First-principles data

Q: What does optB88-vdW//rev-vdW-DF2 give for the dissociation of adsorbed HCOOH into adsorbed HCOO and H on CH2CHCH2-precovered Ru(0001) (2.9 CH2CHCH2 per nm²) (surface cell area 1.02 nm²) (remark: the same calculation in rev-vdW-DF2 missed its lab check on clean surfaces' barriers; any barrier to entering the layer is left out)?
A: The apparent activation energy relative to the gas-phase reactant is -0.79 eV.